Within r2SCAN+rVV10, the band of the Si-O stretch of OH bonded to Si (mixed with the bend of OH bonded to Si; motion of the slab's own bonds; the higher in wavenumber of 2 such; one mode per cell) at the reacting site before the step O-SiHCl2* + H2O → O-SiHCl(OH)* + HCl (earlier: SiHCl3 binds at O-H and loses Cl as HCl) on a-SiO2 (4.1 OH/nm²) (cell covering 1.5 square nanometres) (remark: one small patch, and a learned potential made the glass) is found to have a mean length of the stretching bonds of 1.594 Å, a Cartesian force constant between the bond's two atoms (along the bond) of 32.4 eV/Å² and a share of the named motion in the band of 51 %.